At the r2SCAN+rVV10 level, CsRb4NaBi2 (P-6m2) shows an electrons per atom (filled shells, Cs 5p) of 6.0, a band centre from the Fermi level (filled shells, Cs 5p) of -9.67 eV, an electrons per atom (filled shells, Rb 4p) of 6.0, a band centre from the Fermi level (filled shells, Rb 4p) of -12.67 eV, an electrons per atom (filled shells, Bi 6s) of 1.8 and a band centre from the Fermi level (filled shells, Bi 6s) of -9.35 eV.
At the r2SCAN shifted to the HSE06 gap level, TlGaGeF$_6$ (C2, monoclinic) shows a refractive index at 589 nm (along b) of 1.61, a refractive index at 589 nm (nearly perpendicular to the ab plane) of 1.63 and a refractive index at 589 nm (at 3° from a) of 1.64.
At the DFT-HSE06 level, CaBiFeO$_5$ (P2$_1$/c, monoclinic) shows a sizes of the largest moments within atomic spheres (Fe) of 3.87 μB and a sizes of the largest moments within atomic spheres (O) of 0.17 μB.
According to DFT-r2SCAN, LaRhIrSnP (P4/nmm, tetragonal) (remark: metallic, and in good metals electrons carry most of the heat) has a bulk over shear modulus of 2.20, a longitudinal sound speed of 4.88 km/s, a transverse sound speed of 2.60 km/s, a mean sound speed of 2.90 km/s, a Debye temperature of 324 K and a minimum lattice thermal conductivity of 0.79 W/(m K).